Formula & Symmetry & System & Theory & Remark & Result \\
\hline
SnAu2H8 & P-1 & +1.6% uniaxial strain along [100], other dimensions held & r2SCAN+D3(BJ) & - & calculated VBM–CBM gap 0.00 eV \\
Fe$_{2}$Ga$_{2}$O$_{5}$ & P-3m1 & - & r2SCAN+rVV10 & - & net magnetic moment μ 0.91 μB per atom \\
PtS$_{8}$Sn$_{2}$V & P2/m & - & rev-vdW-DF2 & - & average volume per atom 20.5 Å^3/atom \\
AsHf$_{4}$Rh$_{4}$Sb$_{3}$ & P-43m & - & LAK & doubtful & electron effective mass m* 0.36 m_e \\
I$_{3}$InZn & C2/m & - & GW (G0W0 from r2SCAN) & - & onset of the high-absorption region (α ≥ 10/μm) 4.427 eV; R(589 nm) 14.46 %; refractive index at 589 nm 2.227; imaginary part of the refractive index at 589 nm 0.000; refractive index at 193 nm 2.062; imaginary part of the refractive index at 193 nm 1.863 \\
MgNiPt$_{2}$ & P4/mmm & (100)-layered antiferromagnetic order & PBEsol & - & c-axis length 3.895 angstrom; crystallographic density D$_{x}$ 14.14 g/cm^3; ⟨d$_{NN}$⟩ 2.673 angstrom \\
CrO$_{8}$SiY$_{2}$ & I-4 & in the Y$_{2}$SiMoO$_{8}$ lattice & r2SCAN & doubtful & hole eff. mass (directional harmonic avg.) 4.341 m_e \\
PdSi2 & Fm-3m & - & HSE03 & - & electronic density of states near the Fermi level (within about 0.2 eV) 0.258 states/eV per atom; Fermi velocity averaged over the Fermi surface 9.145 10⁵ m/s \\
AgCu$_{2}$Fe & I-4m2 & - & PBEsol & without LO-TO splitting & highest-frequency Γ mode without LO–TO splitting 250 1/cm \\
BaAg2SiS3Se & Cmm2 & - & HISS & doubtful: it includes the strain energy of another functional's geometry & total energy with respect to the Cm-ordered phase 1.613 meV per atom \\
PdSSi & Pca2$_{1}$ & - & PET-OMat-S (machine-learned potential) & - & formation enthalpy -0.50 eV per atom \\
GePbPt$_{2}$Sr & P4/nmm & - & r2SCAN+SOC & - & formation enthalpy -0.70 eV per atom \\
BGaP$_{2}$ & P3m1 & -0.8% equibiaxial strain in (11-20) & r2SCAN & - & average volume per atom 15.6 Å^3/atom \\
C6H15Cl3CuN2O & Pna21 & - & rVV10 & - & longest O–X distance (X = first-shell neighbor) 1.000 angstrom \\
Co$_{4}$Cu$_{2}$NiRh & P4/mmm & - & rVV10 & doubtful: the result may have an error that comes from the set-up or the analysis & magnetocrystalline anisotropy K per atom (K > 0 for an easy axis) -0.005 meV per atom; magnetocrystalline anisotropy energy per unit volume (positive values favor an easy axis) -0.062 MJ/m³ \\
BrCa$_{3}$Cl$_{2}$P & P4/mmm & - & BLYP & - & average volume per atom 28.9 Å^3/atom \\